Calculated properties

clean RuAl(110) surface, F atom (bonded to Mo) of intact adsorbed MoF6, surface coverage 1.00 nm⁻² / r2SCAN ΔSCF on r2SCAN+rVV10 geometries (remark: not checked against measurements; partly dissociated, with a bond stretched by over 18%; at best metastable, as a reacted form is lower) / ΔE_B(F 1s) relative to Mo-bonded F in MoF6 gas with the surface's pre-adsorption work function added: -5.34 eV / ΔBE_initial(F 1s) vs. F bonded to Mo in MoF6(g), with Φ of the adsorbate-free surface added: -2.65 eV / F 1s BE shift due to final-state effects, referenced to F bound to Mo in MoF6 vapor (WF of the adsorbate-free surface added to the BE): -2.69 eV